{"formula": "Pca2_1 HfO2 (101) slab in vacuum (8 cation layers)", "case": "polar axis c, with 1 × (NH2⁻ added on the positive face and H⁺ added on the negative face) per 36 Å² cell", "xc": "r2SCAN on r2SCAN+rVV10 geometries", "remark": "not checked against measurements", "surface formation energy (mean of both faces, relative to the crystal and free NH3 at 0 K) [J/m2]": 1.49, "excess energy over the bulk monoclinic (P21/c) polymorph and free NH3 molecules at 0 K [meV per cation]": 485.2, "bulk energy difference ΔE, parent phase minus monoclinic (P21/c) phase [meV per cation]": 61.7, "NH3 adsorption energy per pair of charges placed on the faces, relative to the clean slab (negative if exothermic) [eV]": -2.756}
{"formula": "a free-standing (100) film of 6 cation layers cut from antipolar orthorhombic (Pbca) ZrO2", "case": "indexed on a 10.1 × 5.3 × 5.1 Å cell, with 1 × (O replaced by 2 F) on each face per 27 Å² cell", "xc": "one-shot HSE06 on r2SCAN+rVV10 orbitals and geometries", "remark": "not checked against measurements", "surface formation energy (mean of both faces, relative to the crystal and free HF and H2O at 0 K) [J/m2]": 0.31, "excess energy over the bulk monoclinic (P21/c) polymorph and free HF and H2O molecules at 0 K [meV per cation]": 140.1, "bulk energy difference ΔE, parent phase minus monoclinic (P21/c) phase [meV per cation]": 54.5, "reaction energy relative to the bare film per O replaced by 2 F, consuming HF and releasing H2O (negative if favorable) [eV]": -2.418, "ionisation potential shift relative to the clean slab (measured from the bulk valence band maximum, averaged over the two faces) [eV]": 1.23}
{"formula": "unsupported (01-12) slab of corundum-type α-Al2O3 (space group R-3c) containing 14 cation layers", "case": "indexed on a 4.8 × 4.8 × 13.0 Å cell, bare", "xc": "r2SCAN on r2SCAN+rVV10 geometries", "remark": "not checked against measurements", "surface formation energy (mean of both faces) [J/m2]": 1.95, "energy relative to the bulk α (corundum, R-3c) phase [meV per cation]": 211.5, "abs(E_vac(top face) − E_vac(bottom face)) [eV]": 0.00}
{"formula": "isolated slab with 6 metal-atom layers built from bulk non-polar Pbcn Hf0.5Zr0.5O2 in the (100) orientation", "case": "indexed on a 4.9 × 5.7 × 5.2 Å cell, Hf and Zr in alternate planes, at +3% biaxial strain, bare", "xc": "PBEsol on r2SCAN+rVV10 geometries", "remark": "not checked against measurements", "surface formation energy (mean of both faces, relative to the equally strained crystal) [J/m2]": 1.59, "E − E_bulk(monoclinic P21/c, unstrained) [meV per cation]": 698.7, "E_rel of the parent bulk at equal strain (ref. unstrained bulk m-phase, P21/c) [meV per cation]": 177.7, "abs(E_vac(top face) − E_vac(bottom face)) [eV]": 0.00}
{"formula": "free-standing (110) film of 8 cation layers cut from zinc blende (F-43m) GaN", "case": "indexed on a 4.5 × 4.5 × 4.5 Å cell, bare", "xc": "PBEsol on r2SCAN+rVV10 geometries", "remark": "not checked against measurements", "surface formation energy (mean of both faces) [J/m2]": 1.94, "energy difference ΔE relative to the bulk P63mc wurtzite polymorph [meV per cation]": 444.8, "energy of the crystal that it was cut from relative to the bulk wurtzite (P63mc) phase [meV per cation]": 11.9, "abs(E_vac(top face) − E_vac(bottom face)) [eV]": 0.00}
{"formula": "unsupported slab model of β-Ga2O3(001) built from 5 cation layers of the C2/m crystal", "case": "indexed on a 12.2 × 3.0 × 5.8 Å cell, bare", "xc": "PBEsol on r2SCAN+rVV10 geometries", "remark": "not checked against measurements", "surface formation energy (mean of both faces) [J/m2]": 1.41, "energy relative to the bulk β (C2/m) phase [meV per cation]": 327.8, "abs(E_vac(top face) − E_vac(bottom face)) [eV]": 0.12}